{"compound": "amorphous InGaZnO_x (In/Ga/Zn molar ratio 5/1/3)", "system": "O atom (bonded to 1 In, 1 Ga and 2 Zn at 1.90 to 2.17 Å), pristine, quenched model 6", "method": "LAK on r2SCAN geometries", "remark": "such values missed their lab check; a learned potential made the glass", "¹⁷O QCC (C_Q) [MHz]": 2.68}
{"compound": "RuTi", "space_group": "Pm-3m", "system": "Sb on Ti's site", "method": "r2SCAN", "net Bader charge of antimony [e]": 0.13, "atomic magnetic moment of antimony [μ_B]": 0, "trace of the relaxation volume tensor [Å^3]": 3.6, "closest Sb-Ru contact [Å]": 2.69, "closest Sb-Ti contact [Å]": 3.08}
{"compound": "GaN(0001) with an Cl to top-Ga ratio of 3:4", "system": "one impact of a neutral 50 eV Ar atom, impinging along the normal 0.1 Å from the top atom (Cl), path 0.13 Å from Cl raised 2.1 Å above the top and 0.40 Å from Ga at the top, 0 K substrate, depth positive below the host's top atom, negative above", "method": "r2SCAN molecular dynamics", "remark": "one trajectory, not a mean", "projectile depth position (t = 42.9 fs) [Å]": -3.19, "projectile depth position (t = 62.2 fs) [Å]": -3.58, "projectile depth position (t = 82.4 fs) [Å]": -4.03, "projectile depth position (t = 103.3 fs) [Å]": -4.56, "projectile depth position (t = 124.3 fs) [Å]": -5.14}
{"compound": "reaction Si3H8* → SiH3SiH2SiH2* + H* on Si-terminated IrSi(011) (axes b < a < c) precovered with 4.4 PF3 per nm²", "system": "1.57 nm² surface supercell", "method": "rev-vdW-DF2", "TS Si···H distance (bond cleavage) [Å]": 1.61, "TS imaginary mode frequency with a frozen slab (absolute value) [1/cm]": 226, "q_Bader(ads) at the TS [e]": -0.05, "zero-point energy contribution to the forward activation barrier [eV]": -0.02}
{"compound": "aminated m-HfO2(001) with 3.8 bridging NH2/nm² and 3.8 bridging OH/nm²", "system": "surface N atom (bonded to 2 H and Hf, and to C of the adsorbate; 0.7 Å above the adsorbate-free surface's top heavy atom) beside intact adsorbed hexafluoroacetylacetone (enol), adsorbed at a surface density of 0.95 × 10¹⁴ per cm²", "method": "r2SCAN ΔSCF on r2SCAN+rVV10 geometries", "remark": "its lab check passed, but had no case like this; the surface is metastable, as it has a lower form; at best metastable, as a reacted form is lower; a bond of the surface opens", "N 1s binding energy (referenced to the vacuum level of the adsorbate-free surface, calibrated to one measured line) [eV]": 404.24}
{"compound": "B at the coincidence boundary between Ir (111) and TiN (001)", "system": "area per solute 1.02 nm², supercell with 16:11 surface cells, rotation angle 4.3°, in-plane strains in TiN of 3.6% and 0.3%", "method": "PBEsol", "remark": "not checked against measurements; an idealized interface, with no sites tried inside the TiN", "energy change on moving the solute from an interstitial site in bulk Ir to the most stable segregation site [eV]": -2.68}
{"compound": "Rh", "space_group": "Fm-3m", "system": "random distribution of Ti on the Rh sublattice, concentration of 5.8 per 100 host sites, no thermal vibrations, isotropic average", "method": "r2SCAN + Kubo-Greenwood on PBEsol geometries", "residual resistivity ρ_0 [μΩ cm]": 16.3, "concentration-normalised residual resistivity of the defects [μΩ cm per % of sites]": 2.8}
{"compound": "Si0.5Ge0.5(100)-(2×1), with one H on each dimer atom", "system": "etch step Cl2(g) → Cl (on a further Si) + Cl (on the site's neighbour Si), with the surface's Si-Si parted, and Si-H formed (the first reaction of Cl2 near the Si-Si back bond of (*GeH)(*Si)2SiH), near the site: one Si that starts bonded to Si at 2.35, Ge at 2.38, Ge at 2.40 and Ge at 2.41 Å, 1.22 nm² cell", "method": "HSE06-D3(BJ)//r2SCAN+rVV10", "remark": "its k-points omit Γ, so the gap may be too wide; one random arrangement of the alloy", "calculated pre-reaction bandgap of the thin slab with surface states [eV]": 2.07, "vacuum-referenced highest occupied eigenvalue of the slab prior to the step [eV]": -5.26, "vacuum-aligned LUMO level of the starting slab [eV]": -3.19, "calculated electronic gap of the thin slab model with surface-bound products, counting surface states [eV]": 1.57}
{"compound": "single palladium adatom at an A-type step, with its square microfacet, on Ag(111)", "method": "r2SCAN+rVV10", "E(step foot) − E(terrace) [eV]": -0.874}
{"compound": "Cd1 Te1", "space_group": "F-43m", "system": "[221] tensile deformation with full transverse and shear relaxation", "method": "r2SCAN", "σ_true at 1% tensile strain [GPa]": 0.45, "σ_true at 2.5% tensile strain [GPa]": 1.11, "σ_true at 5% tensile strain [GPa]": 2.19, "σ_true at 7.5% tensile strain [GPa]": 3.18, "σ_true at 10% tensile strain [GPa]": 4.04, "σ_true at 12.5% tensile strain [GPa]": 4.74}
{"compound": "ZnTe", "space_group": "F-43m", "system": "vacancy of Zn, in its lowest form at each charge", "method": "r2SCAN", "remark": "the spin is unsure; not checked against measurements", "relaxation volume in charge state 0 [Å^3]": -0.9, "min. slope of formation energy vs. (001) biaxial tensile strain across orientational variants of the defect, charge 0 [meV/%]": -30, "largest (most positive or least negative) strain derivative of the formation energy among defect orientations, (001) biaxial tension, q = 0 [meV/%]": 68, "dE_f/dε for uniaxial stress ∥ [110] (ε > 0 in tension, q = 0, min. over orientations) [meV/%]": -15, "strain derivative of the defect formation energy for uniaxial stress along [110] (tensile strain positive), charge state 0, maximum over defect orientations [meV/%]": 65}
{"compound": "bare θ-TaN(0001), ending in Ta", "system": "Si atom (in C2H6Si; bonded to 2 C, and to 3 Ta of the surface) of reacted SiMe3Cl (split into C2H6Si (on Ta), CH3 (on Ta) and Cl (on Ta)), adsorbed at a surface density of 1.12 × 10¹⁴ per cm²", "method": "PBEsol ΔSCF on r2SCAN+rVV10 geometries", "remark": "not checked against measurements; the surface is metastable, as it has a lower form; other products may be lower", "Si 2p3/2 CLS (reference: Si bonded to 3 C and Cl in gaseous SiMe3Cl, adsorbate-free surface WF added) [eV]": -2.25}
{"compound": "amorphous Ga2O3", "system": "O atom (bonded to 3 Ga; 2.99 Å from the defect) at an O vacancy holding one H (charge +1; as H on metal; the missing O was bonded to 3 Ga; nearest metals Ga at 1.7 Å, Ga at 1.9 Å, Ga at 2.3 Å, Ga at 3.0 Å and Ga at 3.7 Å)", "method": "r2SCAN", "remark": "such values missed their lab check; a learned potential made the glass", "¹⁷O QCC (C_Q) [MHz]": 6.31, "EFG asymmetry parameter η": 0.33}
{"compound": "the reaction Si3H8* → SiH3SiHSiH3* + H* on Si-terminated tetragonal MoSi2(112) precovered with 2.4 (CH3)3CN per nm²", "system": "1.65 nm² cell", "method": "optB88-vdW//rev-vdW-DF2", "remark": "not checked against measurements; the layer rearranges into a higher form than its reference, and a lower one may exist", "ΔE of reaction with adsorbates at infinite separation [eV]": -0.82}
{"compound": "[Fe(C2H8N2)(OH)(H2O)3]+ in water", "system": "distorted octahedral, quintet, ligand bound by 2 amine N; ligand, in any protonation state: ethylenediamine", "method": "B3LYP-D4/C-PCM with no outer waters", "shortest Fe–N(amine) bond length [Å]": 2.216, "longest Fe–N_am bond length [Å]": 2.223, "Fe–OH distance [Å]": 1.959, "shortest iron–water bond length [Å]": 2.274, "maximum Fe–O distance to coordinated water [Å]": 2.290}
{"compound": "the aqueous half-reaction [Cu(C5HF6O2)(H2O)4]⁺ + e⁻ ⇌ [Cu(C5HF6O2)(H2O)2] + 2 H2O", "system": "ligand, in any protonation state: hexafluoroacetylacetonate", "method": "r2SCAN-D4/SMD//B3LYP-D4 with 12 explicit outer waters", "remark": "the method's mean absolute error on like measurements is 0.30 V", "standard reduction potential vs. SHE [V]": -0.04}
{"compound": "the gas-phase ligand exchange Ga(C2H5)3 + SiCl(CH3)3 → Ga(C2H5)2Cl + Si(CH2CH3)(CH3)3", "method": "transition-state theory with Eckart tunneling on ωB97M-V//ωB97X-D3(BJ)", "remark": "not checked against measurements", "log10(k_∞/cm³ molecule⁻¹ s⁻¹) at 100 °C": -32.0, "log10(k_∞/cm³ molecule⁻¹ s⁻¹) at 200 °C": -28.7, "log10(k_∞/cm³ molecule⁻¹ s⁻¹) at 300 °C": -26.5, "log10(k_∞/cm³ molecule⁻¹ s⁻¹) at 400 °C": -24.9}
{"compound": "gaseous OsF", "system": "name: osmium monofluoride", "method": "binary-encounter-Bethe (BEB) theory on G0W0 levels//ωB97X-D3(BJ)", "remark": "not checked against measurements", "total EI cross section (10 eV) [Å²]": 0.413, "total EI cross section (12 eV) [Å²]": 1.22, "total EI cross section (15 eV) [Å²]": 2.38, "total EI cross section (20 eV) [Å²]": 4.13, "total EI cross section (30 eV) [Å²]": 6.25, "total EI cross section (50 eV) [Å²]": 7.78}
{"compound": "Co diffusion along the symmetric tilt grain boundary of hcp Ru with boundary plane (11-22) and tilt axis [1-100]", "method": "r2SCAN", "remark": "this method missed its lab check", "migration barrier of the Co_Ru–V_Ru complex in the [1-100] direction [eV]": 1.90, "migration barrier of the Co_Ru–V_Ru complex in the [11-2-3] direction [eV]": 1.25, "activation energy for migration of the Co interstitial or interstitialcy along [1-100] [eV]": 2.79, "activation energy for migration of the Co interstitial or interstitialcy along [11-2-3] [eV]": 2.50}
{"compound": "B on Si's site with added H near the interface of pseudomorphic Si0.75Ge0.25 on Si(001)", "system": "distance from interface 1 into the Si: 0.7 Å", "method": "HISS", "remark": "one site in one model; not checked against measurements", "final-minus-initial energy of the passivation reaction, exchanging atoms with molecular H2, at E_F = E_v + E_g/2 of Si0.75Ge0.25 [eV]": 0.56}
{"compound": "Ir(CH2CHCH) adsorbed on Ir(100)", "method": "r2SCAN+rVV10//rev-vdW-DF2", "remark": "the same calculation in rev-vdW-DF2 missed its lab check", "energy of formation from Ir(s), CH4(g) and H2(g) [eV]": 2.61}
{"compound": "a 5-layer stack of BN in Ab Ca Ac Ca Ab stacking", "system": "sites lettered from the bottom, anions in capitals", "method": "rev-vdW-DF2", "remark": "not checked against measurements; this method probably binds layers somewhat too strongly", "interlayer binding energy per van der Waals gap [meV/Å^2]": 21.26}
{"compound": "4H-SiC", "system": "vacancy-B pair (VC–BC), kk configuration on C sites, total magnetic moment 0 μ_B for q = +1 and 1 μ_B for q = 0", "method": "HSE06", "transition level ε(+/0) measured from the VBM [eV]": 1.95, "transition level ε(+/0) measured down from the CBM [eV]": 1.19}
{"compound": "gaseous SrI2", "system": "name: strontium diiodide", "method": "binary-encounter-Bethe (BEB) theory on G0W0 levels//ωB97X-D3(BJ)", "remark": "this method missed its lab check", "maximum total EI cross section [Å²]": 16.4}
{"compound": "diamond-cubic Ge", "space_group": "Fd-3m", "system": "Ir at a substitutional site (IrGe), defect charge -1, carrier-phonon scattering not included", "method": "PBEsol (partly with r2SCAN force constants) + T-matrix and Boltzmann transport", "remark": "the same calculation in r2SCAN missed its lab check on dopants that give free carriers; rough, as its electronic state depends on the k-points; the host's gap nearly or wholly closes in this functional; the force constants are rough; sensitive to a small gap between the defect's levels", "defect concentration for a 10% reduction in lattice thermal conductivity at 300 K [cm^-3]": 1.1e+18, "defect concentration for a 50% reduction in lattice thermal conductivity at 300 K [cm^-3]": 3.4e+19}
{"compound": "W(110) with a 0.5 ML p(2×1) O overlayer in threefold hollow sites", "system": "reaction NH3 → NH2* + H* (dissociative adsorption), surface cell area 1.13 nm²", "method": "transition-state theory on r2SCAN+rVV10", "remark": "this method missed its lab check on barriers", "lg(r/s⁻¹) per free surface site, gas → TS, 1 Torr, 300 °C": 3.3, "lg(r/s⁻¹) per free surface site, gas → TS, 1 Torr, 400 °C": 3.1, "log10 of the surface reaction rate constant in s⁻¹, starting from the adsorbed state, at 100 °C": 0.1, "log10 of the surface reaction rate constant in s⁻¹, starting from the adsorbed state, at 200 °C": 2.7, "log10 of the surface reaction rate constant in s⁻¹, starting from the adsorbed state, at 300 °C": 4.4, "log10 of the surface reaction rate constant in s⁻¹, starting from the adsorbed state, at 400 °C": 5.6}
{"compound": "α-Al2O3", "system": "vacancy-C pair (VAl–CAl), charge +1, spin 3/2, about C1 symmetry, nucleus: C with 3 O at 1.28 to 1.29 Å, part of the defect, 6.88 Å from the atom with the most spin", "method": "PBEsol on HSE06 geometries", "remark": "a state with opposed spins is lower; the ground state is unsure", "¹³C Fermi contact term a [MHz]": -0.09, "axial component b of the carbon-13 hyperfine tensor (A∥ = a + 2b) [MHz]": 0.20, "Voronoi spin population of the atom [electrons]": -0.001}
{"compound": "aqueous Si–H oxidation of SiH(OH)2-H with H2O2 as the oxidant", "system": "3 further explicit waters, etchant at 1 mol/L, a second alternative to the lowest path found, multistep oxidation", "method": "r2SCAN-D4/SMD//B3LYP-D4", "remark": "this method missed its lab check", "activation free energy at 25 °C (largest rise from the reactants or any earlier minimum) [kJ mol⁻¹]": 63.9}
{"compound": "gas-phase ion-pair formation e⁻ + BCl2(OtBu) → BCl(OtBu)⁺ + Cl⁻ + e⁻", "method": "CCSD(T)//ωB97X-D3(BJ)", "remark": "not checked against measurements", "0 K thermochemical limit for the reaction [eV]": 7.62}
{"compound": "gas-phase protolysis Ni(CH2CHCH2)Cp + (CH3)2NNH2 → Ni(CH3N(CH3)NH)Cp + CH3CHCH2", "method": "ωB97M-V//ωB97X-D3(BJ)", "remark": "this method missed its lab check on transition metals' reaction enthalpies", "enthalpy of reaction at 298 K [kJ mol⁻¹]": 11.0, "Gibbs free energy of reaction at 100 °C and 1 bar [kJ mol⁻¹]": 7.5, "Gibbs free energy of reaction at 200 °C and 1 bar [kJ mol⁻¹]": 6.9, "Gibbs free energy of reaction at 300 °C and 1 bar [kJ mol⁻¹]": 6.4, "Gibbs free energy of reaction at 400 °C and 1 bar [kJ mol⁻¹]": 6.0}
{"compound": "amorphous InGaZnO_x (In/Ga/Zn molar ratio 1/2/1)", "system": "Ga atom (bonded to 4 O at 1.84 to 1.91 Å) (the lower in coupling of 2 such), pristine, quenched model 6", "method": "r2SCAN with semicore states", "remark": "such values missed their lab check; a learned potential made the glass", "⁷¹Ga C_Q [MHz]": 27.0}
{"compound": "H3PO4-assisted hydrolysis of the Si–N bond in the SiBN cluster model SiF3-NHBH2 in aqueous solution", "system": "with 3 extra explicit water molecules and 1 M etchant, via an associative route", "method": "ωB97M-V/C-PCM//B3LYP-D4", "remark": "this method missed its lab check; ωB97M-V's Si-N barriers are far below those from measured etch rates", "activation free energy at 25 °C (largest rise from the reactants or any earlier minimum) [kJ mol⁻¹]": 79.5, "log10 k (Eyring, per bond, k in s⁻¹, 25 °C, 1 M etchant)": -1.1}